Computed values

SrB2ZrS3O3 (P1) by HSE06 => B_0 58 GPa
Li2SiSe2S (Cc) by SevenNet-l3i5 (machine-learned potential) => B_0 28 GPa
Sc2B2O4SeS (Cm) by SevenNet-0 (machine-learned potential) => B_0 57 GPa
SrNi2Si (strontium nickel silicide) (Pmmn) by PBEsol => B_0 77 GPa
TeO3 (R-3c), pressurized to 2 GPa by r²SCAN => B_0 124 GPa
Mo2Co3Pt intermetallic (P-6m2) by EAM (force field) => B_0 157 GPa
SbAsBi6 (R3m) by BLYP+D3(BJ)+SOC => B_0 36 GPa
WRu2VC4 (tungsten ruthenium vanadium carbide) (Pmm2) by PBEsol => B_0 371 GPa
YCuSSe (Cmm2) by PBEsol => B_0 73 GPa
Mg2SiGeO6 (C2/m) by rigid-ion Morse (force field) => B_0 203 GPa
Cs2Rb2MgCd3P4 (Fmm2) by PBEsol => B_0 23 GPa
Zn2AlNO2 (Cmc21) by SevenNet-l3i5 (machine-learned potential) => B_0 141 GPa
ZrAuGa2 intermetallic (P4/mmm) by PBEsol => B_0 130 GPa
In2PAs (P21/m) by GAM => B_0 39 GPa
ScZrCu6 intermetallic (P4/mmm) by PBEsol => B_0 125 GPa
Mg3Zn2O5 (magnesium zinc oxide) (C2/m) by PET-OMat-S (machine-learned potential) => B_0 152 GPa
Ti3RhMnCo intermetallic (I4/mmm) by r²SCAN => B_0 185 GPa
Ba2CuO3 (barium copper oxide) (Immm) by PBEsol => B_0 94 GPa
Ag2GeS2Te (Cmc21) by PET-OMat-S (machine-learned potential) => B_0 46 GPa
GaAl3As4 (I-42m) by PBEsol => B_0 72 GPa
BaLaTe2 (P4/mmm) by PBEsol => B_0 46 GPa
RuCuIn (P4/nmm) by PBEsol => B_0 161 GPa
Ba3CaSe4 (P4/mmm) by PBEsol => B_0 42 GPa
Ti3MoGe2 (P4/mmm) by PET-MAD-S 1.6 (machine-learned potential) => B_0 137 GPa
Zn3CdBi2P2N8 (P1) by PET-MAD-S 1.6 (machine-learned potential) => B_0 137 GPa
Mg2ScGe (magnesium scandium germanide) (P4/mmm) by PBEsol => B_0 64 GPa
MgLaGe2 (magnesium lanthanum germanide) (P4/mmm) by MACE-MPA-0 (machine-learned potential) => B_0 54 GPa
Mg2PdO4 (magnesium palladium oxide) (Cmmm) by PBEsol => B_0 116 GPa
Nb2Co3Rh3 (Fmmm) by PBEsol => B_0 270 GPa
Ti2CSi (Pmn21) by PET-OMat-S (machine-learned potential) => B_0 159 GPa
IrSbTe (Pca21) by PET-MAD-S 1.6 (machine-learned potential) => B_0 111 GPa
Zn2SeTe (R-3m) by PET-MAD-S 1.6 (machine-learned potential) => B_0 68 GPa